Simulation summary

When the complex formed by interstitial H and an O interstitial in ferroelectric orthorhombic hafnium oxide (charge 0, spin 1/2, about C1 symmetry, nucleus: Hf with 8 O at 2.09 to 2.58 Å, 2.12 Å from the atom with the most spin) is calculated with r2SCAN on HSE06 geometries (remark: this charge is never the stable one; the electron may be partly the host's own; the isotropic part lacks core polarization), the ¹⁷⁷Hf Fermi contact hyperfine interaction is -13.0 MHz and the axial hyperfine constant b of hafnium-177 with A∥ = a + 2b is 0.58 MHz.